When a chemically disordered alloy of Mn0.5Cd0.5Se (P63mc) is calculated with r²SCAN+rVV10, the mean sizes of spin moments in atomic spheres (Mn) is 4.27 μB.

We ran r²SCAN on the (011) orthorhombic La5O7S6V3 surface (Pmmn) (top layer S, then O (out of OS), V (out of VO), a half layer of La, O (out of VO), LaOS, S (out of OS) and O) and found that its moment within spheres of topmost atoms (V) is 0.71 μB.